DFT results

Task: estimate the r2SCAN meta-GGA result for Zr4AgIn3 (space group I4/mmm, tetragonal) (remark: the magnetic order is undecided).
Answer: net magnetic moment 0.03 μB/atom

Q: What does r2SCAN+rVV10 give for tetradymite-type Sb2Te2Se?
A: The net magnetic moment is 0.00 μB/atom.

Task: estimate the r2SCAN meta-GGA result for ZnAlSbTe (space group Pca21, orthorhombic).
Answer: net magnetic moment 0.00 μB/atom

Task: estimate the r2SCAN meta-GGA result for Zr2NiGa3 (space group Cm, monoclinic).
Answer: net magnetic moment 0.00 μB/atom

Q: What does HSE06 hybrid DFT give for double perovskite Ca2MgWO6?
A: The net magnetic moment is 0.00 μB/atom.

Q: What does r2SCAN meta-GGA give for CsTlCaO3 (space group C2/c, monoclinic)?
A: The net magnetic moment is 0.00 μB/atom.

Q: What does r2SCAN+rVV10 give for CuMgGaTe3 (space group C2221)?
A: The net magnetic moment is 0.00 μB/atom.

Task: estimate the GGA-PBEsol result for V2NH (space group R-3m, rhombohedral).
Answer: net magnetic moment 0.00 μB/atom